{"compound": "methylated amorphous SiO2 with 2.8 Si-CH3/nm² and 1.4 OH/nm² (model of SiOCH)", "system": "reaction O-H* + MoCp2H2 → O-MoH2(C5H5)* + CpH (MoCp2H2 = bis(cyclopentadienyl)dihydridomolybdenum), supercell area 1.45 nm², p_gas = 10 Pa", "method": "transition-state theory on ωB97M-V//r2SCAN+rVV10", "remark": "r2SCAN+rVV10 missed its lab check on sticking probabilities; one patch of a glass that a learned potential made; the slab may have a lower form", "lg(r_net / s⁻¹) per site, competing pathways excluded, T = 150 °C": -15.8, "lg(r_net / s⁻¹) per site, competing pathways excluded, T = 250 °C": -13.1, "lg(r_net / s⁻¹) per site, competing pathways excluded, T = 350 °C": -11.3, "lg(r_net / s⁻¹) per site, competing pathways excluded, T = 450 °C": -9.9}